Computed values

HfZrO4 [Pc], sulfur-on-oxygen substitution, polar orthorhombic phase, Hf and Zr in alternate (001) planes, charge +3, spin 1/2, on the O site with 2 Hf and 1 Zr at a mean 2.11 Å, about C1 symmetry, nucleus: O with 1 S at 1.64 Å, 2 Hf at 2.22 to 2.31 Å and 1 Zr at 2.53 Å, 1.64 Å from the atom with the most spin / HSE06 (remark: this charge is never the stable one) / PAW-sphere p spin population of the atom 0.032 electrons
monoclinic ZrO2 [P21/c], Si on Zr's site next to interstitial H, charge 0, spin 1/2, about C1 symmetry, nucleus: O with 3 Zr at 2.10 to 2.20 Å, 2.63 Å from the atom with the most spin / HSE06 (remark: this charge is never the stable one) / PAW-sphere p spin population of the atom 0.019 electrons
monoclinic HfO2 [P21/c], pair made of a tantalum-on-hafnium substitution and an yttrium-on-hafnium substitution, charge -1, spin 1/2, about C1 symmetry, nucleus: O with 1 Ta at 2.03 Å and 2 Hf at 2.07 to 2.12 Å, 2.03 Å from the atom with the most spin / HSE06 / PAW-sphere p spin population of the atom 0.003 electrons
BN [F-43m], Si on B's site next to a vacancy of B, charge -1, spin 1/2, about Cs symmetry, nucleus: N with 4 B at 1.56 to 1.59 Å, 2.43 Å from the atom with the most spin / HSE06 / PAW-sphere p spin population of the atom 0.032 electrons
hafnon (HfSiO4), pair made of a boron-on-silicon substitution and a silicon-on-hafnium antisite defect, charge -2, spin 1/2, about Cs symmetry, nucleus: O with 1 Si at 1.63 Å and 2 Hf at 2.08 to 2.34 Å, 4.71 Å from the atom with the most spin / HSE06 / PAW-sphere p spin population of the atom 0.004 electrons
rutile GeO2 [P42/mnm], pair made of an aluminum-on-germanium substitution and a gallium-on-germanium substitution, charge -1, spin 1/2, about Cs symmetry, nucleus: O with 1 Ge at 1.95 Å, 1 Al at 1.98 Å and 1 Ga at 2.05 Å, with the most spin / HSE06 / PAW-sphere p spin population of the atom 0.670 electrons
w-AlN, strontium-on-aluminum substitution, charge +2, spin 3/2, about Cs symmetry, nucleus: N with 3 Al at 1.90 to 1.94 Å and 1 Sr at 2.30 Å, with the most spin, mean of 3 alike / HSE06 (remark: the ground state is unsure) / PAW-sphere p spin population of the atom 0.493 electrons
cubic MgO [Fm-3m], pair made of a fluorine-on-oxygen substitution and a magnesium vacancy, charge 0, spin 1/2, about C4v symmetry, nucleus: O with 5 Mg at 2.14 to 2.23 Å, with the most spin / HSE06 (remark: HSE06, which gave the structure, may spread the hole too far) / PAW-sphere p spin population of the atom 0.624 electrons
alpha-quartz SiO2, pair made of a germanium-on-silicon substitution and a sulfur-on-oxygen substitution, charge +1, spin 1/2, about C1 symmetry, nucleus: O with 2 Si at 1.62 Å, 3.31 Å from the atom with the most spin / HSE06 / PAW-sphere p spin population of the atom 0.009 electrons
β-Ga2O3 [C2/m], Sn on Ga's site next to a vacancy of Ga, charge 0, spin 1, on the Ga site with 4 O at a mean 1.84 Å and the Ga site with 4 O at a mean 1.84 Å, about C2h symmetry, nucleus: O with 2 Ga at 1.98 Å, with the most spin, mean of 2 alike / HSE06 / PAW-sphere p spin population of the atom 0.736 electrons
beta-Si3N4, pair made of a hafnium-on-silicon substitution and a hafnium-on-silicon substitution, charge -1, spin 1/2, about C1 symmetry, nucleus: N with 2 Si at 1.67 to 1.68 Å and 1 Hf at 2.02 Å, 2.02 Å from the atom with the most spin / HSE06 / PAW-sphere p spin population of the atom 0.017 electrons
wurtzite GaN [P63mc], pair made of an arsenic-on-nitrogen substitution and a calcium-on-gallium substitution, charge +2, spin 1/2, about C1 symmetry, nucleus: N with 3 Ga at 1.89 to 1.94 Å and 1 Ca at 2.17 Å, 3.13 Å from the atom with the most spin / HSE06 / PAW-sphere p spin population of the atom 0.057 electrons
monoclinic InGaZnO4 [P2/m], pair made of an oxygen vacancy and an oxygen vacancy, Ga and Zn ordered in rows, charge +1, spin 1/2, on the O site with 3 In and 1 Zn at a mean 2.12 Å and the O site with 3 In and 1 Zn at a mean 2.12 Å, about C2h symmetry, nucleus: O with 2 Ga at 1.90 to 1.91 Å and 1 Zn at 1.95 Å, 3.21 Å from the atom with the most spin, mean of 2 alike / HSE06 (remark: this charge is never the stable one) / PAW-sphere p spin population of the atom 0.014 electrons
cubic Y2O3 [Ia-3], pair made of a silicon-on-yttrium substitution and an interstitial hydrogen atom, charge +1, spin 1/2, on the Y site with 6 O at a mean 2.28 Å, about C1 symmetry, nucleus: O with 1 Si at 1.67 Å and 3 Y at 2.36 to 2.54 Å, 1.67 Å from the atom with the most spin / HSE06 (remark: this charge is never the stable one) / PAW-sphere p spin population of the atom 0.047 electrons
sinoite (Si2N2O), pair made of a nitrogen-on-oxygen antisite defect and a nitrogen-on-oxygen antisite defect, charge -1, spin 1/2, about Cs symmetry, nucleus: N with 3 Si at 1.72 to 1.73 Å, 2.65 Å from the atom with the most spin, mean of 2 alike / HSE06 (remark: this charge is never the stable one) / PAW-sphere p spin population of the atom 0.035 electrons
α-Al2O3 [R-3c], pair made of a lanthanum-on-aluminum substitution and a zinc-on-aluminum substitution, charge 0, spin 1/2, about C1 symmetry, nucleus: O with 4 Al at 1.85 to 1.98 Å, 2.54 Å from the atom with the most spin / HSE06 / PAW-sphere p spin population of the atom 0.028 electrons